1. Ti2WMoAl12 (space group I4/mmm): revTPSS electronic DOS in a window of about ±0.4 eV centered on the Fermi energy 0.334 states/eV per atom
2. Ga2AlP3 (space group P3m1), neutral V_P center (site 4 of 6), 36 atoms per supercell, pure elements as reference: PBE+D4 (remark: doubtful: it includes the strain energy of another functional's geometry) energy of formation 3.58 eV
3. FeB-type HfSi(001) surface, t_film = 15.6 Å: DFT-r2SCAN (remark: doubtful: it includes the strain energy of another functional's geometry) γ_surf 2.51 J/m²
4. RuAl2 (space group I4/mmm), (110) surface, 13.3 Å film: SCAN (remark: doubtful: it includes the strain energy of another functional's geometry) γ_surf 2.06 J/m²
5. YSc3InN5 (space group Cm): DFT (LDA) hole effective mass (harmonic mean over directions) 0.613 mₑ
6. KBiS2(110) surface (space group P4/mmm), t_film = 11.8 Å: DFT-PBE (remark: doubtful: it includes the strain energy of another functional's geometry) γ_surf -0.10 J/m²
7. theta-Al2Cu(100) surface, t_film = 8.9 Å: PW91 (remark: doubtful: it includes the strain energy of another functional's geometry) γ_surf 1.36 J/m²
8. ZrSi7C8 (space group P3m1): DFT-PBE heat of formation -0.16 eV/atom